Computed values

| formula | symmetry | system | theory | γ_surf [J m⁻²] |
|---|---|---|---|---|
| orthorhombic tantalum tungsten oxide (TaWO₄) | Cmmm, no. 65 | (010) surface plane, 14.2 Å thick | DFT-PBE | 1.20 |